Calculated properties

HSE06 ΔSCF on r²SCAN geometries predicts that N on O's site next to Ta on Zr's site in monoclinic ZrO2 (P21/c) (charge 0, on the O site with 4 Zr at 2.15 to 2.27 Å, atom: Ta with 1 N at 1.98 Å and 6 O at 1.98 to 2.23 Å, part of the defect) (remark: such values missed their lab check, which had only other elements; the frozen core may make Ta's shifts 10 to 20% too large) has a Ta 4f core-level binding energy shift relative to substitutional Ta on the Zr site in charge state +1 of -0.87 eV.

PBEsol ΔSCF on r²SCAN geometries gives C on O's site next to Ta on Hf's site in monoclinic HfO2 (P21/c) (charge -1, on the O site with 4 Hf at 2.14 to 2.25 Å, atom: Ta with 1 C at 1.96 Å and 6 O at 2.02 to 2.28 Å, part of the defect) (remark: such values missed their lab check, which had only other elements; the frozen core may make Ta's shifts 10 to 20% too large) a Ta 4f core-level binding energy shift relative to substitutional Ta on the Hf site in charge state +1 of -1.96 eV.

PBEsol ΔSCF on r²SCAN geometries predicts that a Ta atom (bonded to 6 O at 1.87 to 2.18 Å; bonded to the added O; 3.2 Å into the amorphous Ta2O5 from the electrode's outer plane) at interstitial O (1.8 Å into the amorphous Ta2O5 from the electrode's outer plane) in a stack of TiN(001)/amorphous Ta2O5/TiN(001) with an excess of 5.2 O atoms nm⁻² (remark: atoms' shifts narrowly missed their lab check; one small model of the interface; includes a wider rearrangement of the stack; without the defect, a final state screened by an electron from the metal, up to 1 eV under the poorly screened one; a final state screened by an electron from the metal, up to 1 eV under the poorly screened one) has a Ta 4f core-level shift relative to the same atom in the defect-free structure of -0.03 eV, a ΔEB^initial(Ta 4f) vs. the same atom without the defect of 0.03 eV and a Ta 4f ΔBE, final-state part (with defect minus without, same atom) of -0.06 eV.

PBEsol ΔSCF on r²SCAN geometries predicts that a Ta atom (bonded to 1 O at 2.03 Å and 4 N at 2.15 to 2.27 Å; 2.3 Å from the defect's centre; in the electrode's outer plane) at an N vacancy (in the electrode's outer plane) in a stack of TaN(001)/amorphous Al2O3/TaN(001) with an excess of 4.8 O atoms nm⁻² (remark: atoms' shifts narrowly missed their lab check; one small model of the interface; the stack has a lower, rebuilt form) has a Ta 4f core-level shift relative to the same atom in the defect-free structure of -0.38 eV, a ΔEB^initial(Ta 4f) vs. the same atom without the defect of -0.40 eV and a Ta 4f ΔBE, final-state part (with defect minus without, same atom) of 0.02 eV.

PBEsol ΔSCF on r²SCAN geometries predicts that a Ta atom (bonded to 2 O at 1.97 to 2.10 Å and 4 N at 2.00 to 2.16 Å; bonded to the added N; 0.6 Å outside the electrode's outer plane) at interstitial N (1.6 Å into the amorphous HfO2 from the electrode's outer plane) in a stack of TaN(001)/amorphous HfO2/TaN(001) with an excess of 4.8 O atoms nm⁻² (remark: atoms' shifts narrowly missed their lab check; one small model of the interface; the stack has a lower, rebuilt form; includes a wider rearrangement of the stack) has a Ta 4f core-level shift relative to the same atom in the defect-free structure of -0.61 eV, a ΔEB^initial(Ta 4f) vs. the same atom without the defect of -0.89 eV and a Ta 4f ΔBE, final-state part (with defect minus without, same atom) of 0.28 eV.

r²SCAN ΔSCF predicts that a Ta–Cl defect pair (Ta_Mo–Cl_S) in 2H-molybdenum disulphide (P6_3/mmc) (2H polytype, at the measured lattice, charge 0, atom: Ta with 5 S at 2.42 to 2.43 Å and 1 Cl at 2.50 Å, part of the defect) (remark: such values missed their lab check, which had only other elements; the frozen core may make Ta's shifts 10 to 20% too large) has a Ta 4f core-level binding energy shift relative to substitutional Ta on the Mo site in charge state -1 of 0.68 eV, an initial-state component of the Ta 4f XPS chemical shift, referenced to tantalum substituting for molybdenum in the -1 charge state of 0.70 eV and a final-state screening term in ΔEB(Ta 4f) relative to Ta_Mo(q = -1) of -0.02 eV.

r²SCAN ΔSCF gives a Ta atom (bonded to 2 O at 1.93 to 2.30 Å and 4 N at 2.13 to 2.31 Å; bonded to the added O; in the electrode's outer plane) at O on N's site (in the electrode's outer plane) in a stack of TaN(001)/amorphous SiO2/TaN(001) with an excess of 4.0 O atoms nm⁻² (remark: atoms' shifts narrowly missed their lab check; one small model of the interface) a Ta 4f core-level shift relative to the same atom in the defect-free structure of -0.22 eV.